Compound; Space group; Case; Functional; Remark; Result; experiment
SnC2Si9; P3; -1% biaxial strain in the (0001) plane; GFN1-xTB (tight binding); -; average volume per atom 17.9 A^3/atom; -
TaW; Cmmm; -1.5% uniaxial strain along [100]; EAM (force field); -; lowest optical phonon frequency at Γ (imaginary shown as negative) 98.20 1/cm; -
rock-salt SiC; -; -; DFT-LDA; doubtful: it includes the strain energy of another functional's geometry; ΔHf 0.48 eV atom⁻¹; SiC (cubic, beta, F-43m): formation enthalpy = -65.3 kJ/mol (298.15 K)
ordered In₀.₅Al₀.₅P; P4̄m2, tetragonal; +0.8% uniaxial deformation along [001]; DFT (PBEsol); -; "lowest optical phonon frequency at Γ (imaginary shown as negative) 96.90 1/cm; relative permittivity εr (electronic contribution, averaged over directions) 9.556"; -
Mg₂CdZn₃Se₆; P3m1, trigonal; ε_biax = +1% in the (112̄0) plane; AM05; -; theoretical minimum vertical band gap 1.009 eV; -
PHF₂; P2₁2₁2₁, orthorhombic; -; HSE06@PBE; -; theoretical band gap 4.22 eV; -
AlTaO4; I41md; +3% biaxial strain in the (001) plane; PET-OMat-S (machine-learned potential); -; "strain energy per atom 20.24 meV/atom; mean in-plane normal stress in the tension-positive convention 9.727 GPa"; -
PbVCSn; P3m1, trigonal; -; DFT (PBE); -; magnetic moment 0.43 Bohr magnetons per atom; -
RuNi; R-3m; +0.8% biaxial strain in the (0001) plane; DFT-LDA; -; "unit-cell edge length a 2.590 angstrom; c 12.27 angstrom; theoretical density 11.17 g/cm³; average nearest-neighbor distance 2.533 angstrom; shortest bond length from Ni to its first coordination sphere 2.533 angstrom; longest Ni–neighbour distance in the first coordination sphere 2.590 angstrom"; -
Sr₃GaNbO₇; I4mm, tetragonal; -; DFT (PBEsol); -; "unit-cell edge length a 3.924 angstrom; c 20.92 angstrom; theoretical density 5.543 g/cm³; average nearest-neighbor distance 2.086 angstrom; shortest bond length from Ga to its first coordination sphere 1.933 angstrom; longest Ga–neighbour distance in the first coordination sphere 1.974 angstrom"; -
ordered Hf₀.₅Zr₀.₅; Cmmm, orthorhombic; -; LDA (VWN); -; density of states N(E) averaged over approximately EF ± 0.2 eV 1.659 states/eV per atom; -
WMo₂N₃; P3̄m1, trigonal; -; PET-MAD-S 1.6 (machine-learned potential); -; ΔHf -0.45 eV atom⁻¹; -
Fe₇Ni; C2/m, monoclinic; +1.6% uniaxial deformation along [100]; PET-OMat-S (machine-learned potential); -; average volume per atom 11.6 A^3/atom; -
YSc3Ga2N6; P3m1; -; r2SCAN meta-GGA; -; average volume per atom 11.2 A^3/atom; -
CdZn₃S₂Se₂; R3m, rhombohedral; ε_biax = +2.4% in the (112̄0) plane, all other strains zero; DFT (PBEsol); -; "strain energy per atom 11.77 meV/atom; mean in-plane normal stress in the tension-positive convention 3.380 GPa"; -
ordered Sn₀.₅Si₀.₅O₂; Cmmm, orthorhombic; +1% uniaxial deformation along [100]; PBE+D3; -; "strain energy per atom 1.227 meV/atom; σ_uniaxial (tensile > 0) 3.737 GPa"; -